Calculated properties

IrAgCu2Al4 in P3m1, +1.6% uniaxial strain parallel to [0001] by rev-vdW-DF2 => density of states within about 0.2 eV of the Fermi level 0.236 states/eV per atom
Pt6AgAu in P4/mmm, +3% biaxial strain in the (001) plane by PET-OMat-S (machine-learned potential) => energy relative to the unstrained cell 9.999 meV/atom, mean in-plane stress, positive in tension 2.937 GPa
MnNi5Cu6 in Immm, P = 6 GPa by PBEsol => magnetic moment 0.39 μB/atom
In2AlAs3 in P-3m1 by PET-OMAD-S (machine-learned potential) (remark: without LO-TO splitting) => highest zone-center phonon 207 cm-1
Li6UO6 (hexalithium uranate) in R-3 by LDA => mean electronic relative permittivity 3.188, long-wavelength refractive index (mean over directions) 1.785, birefringence (extraordinary less ordinary index) -0.067
Ti6Ga2Se in Fm-3m by MACE-MPA-0 (machine-learned potential) => volume 17.9 Å³/atom
Ba2Mg4GaSn3 in P-4m2 by r²SCAN => density of states within about 0.2 eV of the Fermi level 0.358 states/eV per atom
LaNiGa3 in I4mm by AM05 (remark: doubtful: it includes the strain energy of another functional's geometry) => formation energy -0.65 eV/atom
BaIrSn in P4/nmm by AM05 => density of states within about 0.2 eV of the Fermi level 0.697 states/eV per atom
MnZr3O in Cmcm by PBEsol (remark: without LO-TO splitting) => highest zone-center phonon 409 cm-1
ordered Mg0.5Zn0.5SiO3 in P3m1, at the lattice parameters of CdZnSi2O6 by r²SCAN => calculated smallest direct gap 1.413 eV
SnSi4Ge4C in Cm, +0.75% (100) biaxial strain by AM05 => calculated band gap 0.00 eV
PtMnO2 in R-3m by r²SCAN => magnetic moment 0.97 μB/atom
Cd3Sn3Se5Te in C2/m by vdW-DF3-opt2 => density of states within about 0.4 eV of the Fermi level 0.203 states/eV per atom
VPtAl in P63/mmc, at the lattice parameters of MnPtAl by PBEsol => elastic constant C13 124.9 GPa, elastic constant C33 274.4 GPa, elastic constant C44 24.50 GPa, largest spin moment on one atom 0.181 μB, Poisson's ratio (Hill average) 0.379
Zr2Nb2Cr6CoNi in P2/m by r2SCAN+rVV10 => density of states within about 0.4 eV of the Fermi level 1.192 states/eV per atom
Mg4PdAu2 in R-3m by PET-OMat-S (machine-learned potential) => volume 19.1 Å³/atom
YLu2Sc3Pd6 in Immm by PBEsol => density of states within about 0.4 eV of the Fermi level 0.661 states/eV per atom
Sb3S2 in I4/mmm by LDA => volume 22.9 Å³/atom
NbSi3C4 in R3m by r²SCAN => lattice constant a 3.139 Å, lattice constant c 31.80 Å, density 4.133 g/cm³, mean distance to the nearest neighbour 1.919 Å
InBi2 in P6/mmm, -0.8% uniaxial strain parallel to [1-100] by optB88-vdW => volume 33.4 Å³/atom
Al3BN2P2 in P3m1 by r²SCAN => density of states within about 0.2 eV of the Fermi level 0.034 states/eV per atom
MnAu2Sn in Fm-3m, -0.75% uniaxial strain parallel to [111] by PBEsol => magnetic moment 1.04 μB/atom
SrCaIrGaO6 in Cm, -2% uniaxial strain along [001] by r²SCAN => lattice constant a 9.482 Å, lattice constant b 5.518 Å, lattice constant c 5.438 Å, density 6.920 g/cm³, mean distance to the nearest neighbour 2.047 Å, shortest distance from Sr to its first shell of neighbours 2.418 Å